When Pb4Sn4Se2SbTe5 (Cm) (close pair) is calculated with SCAN+rVV10 (remark: doubtful: it includes the strain energy of another functional's geometry), the defect–defect interaction energy (negative if attractive) is -0.165 eV.

We ran DFT (r2SCAN) on triclinic Pb₄O₇Br (P1, No. 1) (mid pair) (remark: doubtful) and found that its defect–defect interaction energy (negative if attractive) is -0.048 eV.

When triclinic AlGe₉Si₂ (P1, No. 1) (mid pair) is calculated with DFT (r2SCAN) (remark: doubtful: the reference from which the result counts may be unsound), the defect–defect interaction energy (negative if attractive) is 0.149 eV.

We ran PET-MAD-S 1.6+D3(BJ) (machine-learned potential) on BiSb11Te12 (Pm) (close pair) and found that its defect–defect interaction energy (negative if attractive) is 0.010 eV.